Simulation summary

formula; space group; functional; bulk modulus [GPa]; experiment
Na₂BrCl; P4/mmm; DFT (PBE); 21; -
tungsten; -; DFT (PBE); 304; bulk modulus = 323.2 GPa (300 K)
ZnCdTi₂O₆; R3; DFT (PBEsol); 172; -
Mg3SiGe2N6; P31m; PET-OMAD-S (machine-learned potential); 143; -
Sc4InN5; R-3m; DFT (PBEsol); 207; -
In₃Al₃As₅P; Cm; PET-OMAD-S (machine-learned potential); 62; -
In₉AlGa₂N₁₂; P31m; PET-OMat-S (machine-learned potential); 128; -
Ga₄N₃Cl₃; Cm; MACE-MPA-0+D3(BJ) (machine-learned potential); 35; -